First-principles data

Calculations on rutile TiO2 with 1 S for O in 16 formula units (stress-free, space group Fmm2, the ideal rutile cell's axes a ≤ b) with PBEsol on r2SCAN+rVV10 geometries (remark: not checked against measurements; the rutile cell can't hold a distortion that may lower it) yield a mean Born effective charge of S along a of -2.03 e, a mean Born effective charge of S along b of -2.03 e and a mean Born effective charge of S along c of -2.73 e.